Calculated properties

| crystal | space group | system | functional | remark | result |
|---|---|---|---|---|---|
| hafnium silicate (HfSiO4) | R-3m | biaxially strained by -0.75% in the (0001) plane | GGA-PBE | doubtful | harmonic average of the effective mass of holes over crystal directions 2.109 m0 |
| vanadium diselenide (VSe2) | - | sheet | PW91 | doubtful | net spin moment 0.22 μB per atom |
| Ni2NCl | P-4m2 | - | LDA | doubtful: it includes the strain energy of another functional's geometry | formation energy -0.09 eV per atom |
| CsK2Cr2F9 | P-62c | - | r²SCAN | - | net spin moment 0.00 μB per atom |
| CoZrH3 | Cmcm | ferromagnetic (001) planes stacked antiferromagnetically | LDA | - | average DOS within approximately ±0.2 eV of the Fermi level 0.504 states/eV per atom; maximum site-projected spin moment 0.000 μB |
| AuCu2AsSe3S | Cm | - | PBEsol+D3(BJ) | - | average DOS within approximately ±0.2 eV of the Fermi level 0.536 states/eV per atom |
| HfTiN | Cmmm | - | GGA-PBE | - | average DOS within approximately ±0.2 eV of the Fermi level 0.469 states/eV per atom |
| WIr | Pm-3m | - | GGA-PBEsol | - | calculated band gap 0.00 eV |
| Ta2Mo2SSe7 | P3m1 | - | GGA-PBE | - | average DOS within approximately ±0.4 eV of the Fermi level 0.351 states/eV per atom |
| SrCoCO2 | P4/mmm | - | LDA | - | net spin moment 0.12 μB per atom |
| MgZnO2 | P3m1 | (0001) plane strained biaxially by +3%, remaining dimensions unchanged | rigid-ion Morse (force field) | - | strain-induced change in total energy 19.41 meV/atom; mean biaxial stress (tension positive) 8.135 GPa |
| Ge4S3Se5 | C2 | +1% biaxial strain in the (001) plane | r²SCAN | - | harmonic average of the effective mass of holes over crystal directions 1.690 m0 |
| TaMoCo4Ni2 | Amm2 | biaxially strained by +1.6% in the (010) plane | EAM (force field) | - | strain-induced change in total energy 3.477 meV/atom; mean biaxial stress (tension positive) 2.420 GPa |
| W2S3Se | - | sheet, in-plane εxx = εyy = +2% | rSCAN | - | calculated band gap 1.42 eV |
| PtGe3S2Se2 | Imm2 | - | rev-vdW-DF2 | - | V/N 19.7 Å³ per atom |
| rubidium hexafluoroarsenate (RbAsF6) | R-3 | - | CHGNet 0.3.0 (machine-learned potential) | - | V/N 18.5 Å³ per atom |
| CrMoN2 | P3m1 | - | PET-OMat-S (machine-learned potential) | - | formation energy -0.39 eV per atom |
| Cu7Ni | Fm-3m | - | EAM (force field) | - | V/N 11.7 Å³ per atom |
| Li2Ca2SbAs | Pmm2 | - | GGA-PBE | - | lattice constant a 4.194 Å; unit-cell edge length b 4.448 Å; cell parameter along the c axis 7.702 Å; density 3.360 g/cc; average nearest-neighbour interatomic distance 2.754 Å |
| K2OsCl4Br2 | Imm2 | - | GGA-PBE | doubtful: it includes the strain energy of another functional's geometry | formation energy -1.12 eV per atom |
| ScSb2S4I | P4/mmm | - | optB86b-vdW | - | average DOS within approximately ±0.2 eV of the Fermi level 0.214 states/eV per atom |
| Hf5C4N | R-3m | - | MACE-MPA-0 (machine-learned potential) | - | compression modulus 279 GPa |
| Sn4C3Ge | P3m1 | biaxially strained by -2.4% in the (11-20) plane | rev-vdW-DF2 | - | out-of-plane strain normal to (11-20) 2.308 % |
| Zn5HgSTe5 | Cm | - | GGA-PBE | - | calculated lowest direct band-gap energy E_dir 0.560 eV |